Calculated properties

Within r²SCAN, an O atom (neighbours Ga at 1.80 Å (which has 3 O), Ga at 1.83 Å (4 O), Zn at 2.01 Å (4 O); 2.52 Å from the defect) at an O vacancy (charge +1; the missing O was bonded to 3 Ga; nearest metals Ga at 1.9 Å, Ga at 1.9 Å, Ga at 2.2 Å, Ga at 2.9 Å and Zn at 3.4 Å) in a-InGaZnO₄ cooled at a rate of 3 × 10¹² K/s (remark: not checked against measurements; a learned potential made the glass; this form is never the stable one in HSE06) is found to have a Fermi contact coupling A_iso of ¹⁷O of -44.6 MHz, a ¹⁷O hyperfine principal value (smallest in magnitude) of -31.1 MHz, a principal ¹⁷O HFCC (middle in magnitude) of -31.8 MHz and a ¹⁷O hyperfine principal value (largest in magnitude) of -70.9 MHz.